r2SCAN gives an In atom (bonded to 5 O; 2.94 Å from the defect) at an O vacancy (charge 0; the missing O was bonded to 2 Ga and 1 Zn; nearest metals Ga at 1.4 Å, Ga at 1.5 Å, Zn at 2.8 Å, In at 2.9 Å and In at 3.4 Å) in amorphous InGaZnO4 (remark: such values missed their lab check, which had only other elements; a learned potential made the glass; includes a lasting rearrangement of the glass) a ¹¹⁵In nuclear quadrupole coupling constant (C_Q) of -223 MHz and an EFG asymmetry parameter η of 0.48.